Relaxed structures from a DFT study of interstitial H in amorphous In-Mg-Zn oxide (In:Mg:Zn = 3:1:2)

They can include metastable forms and reference structures, such as a clean host or a free molecule. Learned potentials proposed many of the starting structures, and made any amorphous part.

A periodic cell (HIn36Mg12O90Zn24, charge -1), relaxed in HSE06:
163
Lattice="12.8305 0 0 0 12.8305 0 0 0 12.8305" pbc="T T T"
O 8.844 9.191 0.014
O 8.631 2.736 0.106
In 11.225 5.974 0.123
O 6.365 1.025 0.235
O 6.731 10.985 0.209
O 0.449 6.228 0.34
Zn 10.485 2.895 0.436
O 0.963 2.974 0.44
Mg 2.409 9.134 0.411
O 4.5 8.771 0.47
In 6.681 9.005 0.701
O 3.589 4.553 0.965
Mg 1.531 4.734 1.007
Zn 0.375 11.205 1.031
Zn 12.686 1.629 1.148
In 10.583 9.567 1.139
In 4.484 1.006 1.189
In 4.482 6.648 1.178
Zn 9.829 0.094 1.271
O 6.623 7.042 1.41
O 11.269 7.674 1.522
O 10.833 4.402 1.559
O 11.174 11.487 1.555
In 7.481 2.138 1.687
O 0.914 9.453 1.734
In 8.345 5.904 1.762
O 2.52 7.175 1.829
Mg 0.436 7.534 1.885
Mg 6.692 11.84 1.925
O 0.581 0.061 1.964
O 10.844 1.615 2.181
O 8.136 0.262 2.438
O 5.602 2.536 2.526
O 3.115 1.695 2.578
O 7.937 4.041 2.553
O 6.276 9.969 2.664
O 5.014 12.466 2.755
In 3.467 3.762 2.93
O 1.508 4.465 2.975
O 9.611 9.4 3.084
O 4.7 5.727 3.207
Mg 11.835 12.658 3.246
In 10.049 3.491 3.327
In 1.961 0.255 3.511
Zn 6.167 4.21 3.472
O 9.47 6.194 3.46
Mg 10.702 7.712 3.49
O 2.537 11.145 3.584
Zn 2.743 6.8 3.737
Zn 7.78 9.431 3.718
In 4.472 10.455 3.654
O 12.756 7.769 3.914
In 1.041 9.677 3.88
Mg 4.801 1.312 4.015
O 3.14 8.679 4.292
O 12.247 10.924 4.286
In 8.361 0.385 4.524
O 8.609 2.45 4.635
O 0.278 0.835 4.661
In 0.511 4.576 4.745
Zn 5.53 6.553 4.743
O 7.161 7.824 4.703
O 10.369 12.71 4.682
O 4.391 3.255 4.76
O 11.361 3.943 4.846
In 10.253 10.541 4.819
Zn 8.288 6.164 4.927
O 8.072 11.1 4.951
O 6.722 4.94 5.219
O 3.242 0.706 5.301
O 6.345 0.799 5.282
O 2.342 5.695 5.318
O 10.416 8.559 5.564
O 5.141 10.242 5.669
In 6.991 2.904 5.965
Zn 1.586 1.305 6.109
Zn 3.291 4.073 6.061
In 12.351 7.962 6.084
O 1.03 9.392 6.147
In 11.73 0.274 6.214
O 1.273 3.208 6.338
O 12.565 5.921 6.251
O 4.91 7.47 6.348
Mg 6.502 11.669 6.273
Zn 10.779 4.929 6.417
In 6.575 8.797 6.421
In 3.247 8.959 6.354
O 9.246 6.014 6.579
Zn 4.526 0.839 6.653
O 10.658 11.275 7.066
Zn 1.592 5.955 7.183
Zn 9.582 7.869 7.237
O 11.153 1.8 7.433
O 5.502 2.344 7.447
O 0.727 12.808 7.365
Mg 1.042 10.882 7.468
O 8.276 0.57 7.609
O 8.044 3.526 7.612
O 7.441 10.358 7.559
H 11.244 10.775 7.649
O 5.322 12.326 7.74
In 12.58 3.2 7.907
O 3.496 4.781 7.868
O 2.564 7.505 7.879
O 7.705 7.701 7.881
O 2.81 10.213 8.036
Mg 9.355 2.198 8.143
In 7.926 5.509 8.137
O 11.318 7.743 8.124
In 4.495 6.667 8.216
Zn 6.561 0.88 8.435
O 10.822 4.404 8.4
In 8.918 11.64 8.451
O 0.716 4.952 8.612
Zn 5.075 3.717 8.677
Mg 4.13 11.336 8.888
O 5.959 5.431 8.998
O 5.103 8.483 9.112
O 0.138 10.152 9.127
Zn 1.092 0.478 9.319
Zn 2.255 4.049 9.397
In 11.868 5.984 9.403
In 1.839 8.816 9.388
In 7.152 9.191 9.394
O 0.852 2.411 9.546
O 2.934 12.748 9.635
O 9.309 9.187 9.909
O 10.319 12.079 9.906
O 0.424 7.448 10.04
In 11.488 8.858 10.001
O 9.084 2.351 10.144
O 3.86 3.105 10.096
O 8.468 5.66 10.147
O 7.497 11.175 10.18
O 6.09 1.007 10.291
Zn 4.052 1.267 10.448
Zn 9.743 4.178 10.377
O 4.549 10.707 10.755
In 12.563 11.652 10.809
Zn 10.167 0.907 11.038
Mg 6.541 5.788 10.956
O 10.929 7.134 11.053
O 11.513 4.566 11.164
O 6.853 8.009 11.215
In 4.649 8.488 11.195
O 2.009 4.765 11.27
O 2.558 8.313 11.302
In 7.306 2.302 11.435
In 0.226 3.166 11.404
In 8.931 7.532 11.354
Zn 2.88 11.708 11.424
Zn 1.418 6.63 11.511
In 9.225 10.853 11.453
In 6.027 12.088 11.521
O 6.145 3.977 11.62
O 11.348 10.161 11.741
In 4.078 4.339 11.797
O 4.734 6.342 11.801
O 11.587 1.756 12.104
O 3.943 0.309 12.192
O 1.497 10.812 12.293
O 9.134 12.703 12.349
O 9.121 6.044 12.773

A periodic cell (In36Mg12O90Zn24), relaxed in r2SCAN:
162
Lattice="12.8305 0 0 0 12.8305 0 0 0 12.8305" pbc="T T T"
O 8.776 9.067 0.021
O 8.674 2.673 0.135
In 11.243 5.972 0.121
O 6.862 10.973 0.224
O 6.342 1.007 0.306
O 1.007 3.008 0.448
O 0.467 6.251 0.372
Zn 10.533 2.885 0.475
O 4.605 8.709 0.539
Mg 2.614 8.803 0.698
In 6.719 8.987 0.831
O 3.618 4.545 0.999
Zn 12.758 1.625 1.117
Mg 1.56 4.761 1.061
In 10.548 9.603 1.115
Zn 0.333 11.242 1.071
Zn 9.817 0.127 1.247
In 4.588 6.543 1.221
In 4.46 1.053 1.258
O 6.694 6.969 1.403
O 11.233 7.691 1.5
O 11.162 11.541 1.5
O 10.852 4.41 1.587
O 0.991 9.488 1.581
In 7.485 2.143 1.733
In 8.444 5.869 1.785
O 2.577 7.164 1.868
Mg 0.383 7.573 1.878
Mg 6.71 11.863 1.944
O 0.594 0.093 1.993
O 10.864 1.627 2.164
O 8.165 0.258 2.435
O 5.607 2.564 2.606
O 7.971 4.029 2.588
O 3.111 1.722 2.67
O 6.302 9.994 2.712
O 5.044 12.491 2.802
In 3.526 3.778 3.016
O 1.559 4.5 3.015
O 9.625 9.453 3.073
Mg 11.818 12.711 3.22
O 4.732 5.702 3.26
In 10.063 3.453 3.368
Zn 6.244 4.217 3.543
O 9.518 6.185 3.506
Mg 10.683 7.758 3.494
O 2.555 11.141 3.476
In 1.951 0.246 3.558
In 4.498 10.503 3.717
Zn 2.739 6.818 3.794
Zn 7.829 9.473 3.774
O 12.775 7.788 3.868
In 1.069 9.685 3.866
Mg 4.81 1.295 4.104
O 12.272 10.926 4.118
O 3.097 8.704 4.335
In 8.363 0.372 4.535
O 10.381 12.756 4.626
O 0.268 0.864 4.688
O 8.574 2.446 4.658
O 7.148 7.828 4.688
In 0.518 4.583 4.765
Zn 5.508 6.545 4.818
O 4.431 3.235 4.88
O 11.379 3.895 4.894
Zn 8.286 6.189 4.933
In 10.333 10.58 4.897
O 8.096 11.102 4.983
O 6.727 4.968 5.293
O 3.266 0.657 5.366
O 6.355 0.761 5.359
O 2.356 5.721 5.367
O 10.383 8.52 5.513
O 5.117 10.286 5.729
In 6.928 2.871 6.015
Zn 1.6 1.345 6.083
Zn 3.288 4.081 6.119
In 12.32 7.957 6.066
In 11.683 0.31 6.233
O 0.959 9.411 6.156
O 12.55 5.916 6.265
O 1.299 3.23 6.373
Zn 10.746 4.908 6.414
O 4.873 7.513 6.374
In 6.572 8.814 6.413
In 3.175 9.04 6.422
Mg 6.565 11.683 6.356
O 9.249 6.026 6.583
Zn 4.519 0.78 6.766
O 11.007 11.214 6.957
Zn 1.582 6.021 7.202
Zn 9.557 7.892 7.217
O 0.739 0.013 7.355
O 11.123 1.869 7.424
O 7.515 10.348 7.531
Mg 0.596 10.863 7.488
O 5.534 2.24 7.571
O 8.062 3.488 7.615
O 8.373 0.38 7.744
O 5.319 12.248 7.836
In 12.545 3.264 7.899
O 3.487 4.806 7.907
O 7.694 7.691 7.909
O 2.528 7.556 7.959
In 7.905 5.486 8.111
O 11.309 7.797 8.11
O 2.618 10.303 8.078
Mg 9.321 2.114 8.174
In 4.474 6.715 8.252
In 9.362 11.435 8.305
O 10.796 4.472 8.431
Zn 6.658 0.66 8.573
O 0.711 4.999 8.63
Zn 5.066 3.692 8.676
Mg 4.066 11.273 8.938
Zn 1.418 0.711 8.97
O 5.928 5.423 8.988
O 5.014 8.604 9.126
In 7.136 9.263 9.344
Zn 2.255 4.117 9.394
In 11.858 6.057 9.386
O 0.116 10.317 9.38
O 0.818 2.416 9.543
In 1.819 8.915 9.487
O 9.374 9.649 9.638
O 2.946 12.785 9.686
O 10.629 12.438 9.806
In 11.401 8.941 9.966
O 3.809 3.105 10.101
O 8.422 5.636 10.145
O 0.389 7.533 10.099
O 9.04 2.416 10.155
O 7.278 11.171 10.276
O 6.061 1.005 10.363
Zn 9.754 4.218 10.355
Zn 4.083 1.294 10.517
Mg 6.49 5.766 10.915
O 4.333 10.71 10.894
In 12.197 11.708 10.884
O 10.821 7.215 10.992
Zn 10.105 1.049 11.062
O 6.854 7.98 11.099
O 11.523 4.627 11.169
In 4.633 8.506 11.233
O 1.986 4.821 11.271
In 0.251 3.232 11.412
In 8.842 7.419 11.405
In 7.293 2.309 11.475
Zn 1.404 6.69 11.537
O 2.499 8.431 11.476
Zn 2.737 11.768 11.467
In 8.918 10.835 11.567
In 5.889 12.082 11.629
O 6.116 3.98 11.669
In 4.042 4.334 11.807
O 4.702 6.357 11.784
O 11.085 10.163 11.793
O 11.655 1.735 12.088
O 0.974 11.722 12.085
O 3.913 0.289 12.261
O 9.142 12.734 12.297
O 9.147 5.906 12.751
